Simulation summary

| Crystal | Space group | Case | Theory | Distance between the Ga-As neighbours that the load stretches most (at 12.5% tensile strain) [Å] | Distance between the Ga-As neighbours that the load stretches most (at 15% tensile strain) [Å] | Distance between the Ga-As neighbours that the load stretches most (at 17.5% tensile strain) [Å] | Distance between the Ga-As neighbours that the load stretches most (at 20% tensile strain) [Å] | Distance between the Ga-As neighbours that the load stretches most (at 21.4% tensile strain) [Å] | Distance between the Ga-As neighbours that the load stretches most (at 22.5% tensile strain) [Å] |
|---|---|---|---|---|---|---|---|---|---|
| gallium arsenide | F-43m | under a constant hydrostatic pressure of 8 GPa, in tension along [111], other stresses relaxed, stress and strain counted from the hydrostatic state | r2SCAN | 2.581 | 2.631 | 2.703 | 2.785 | 2.829 | 2.866 |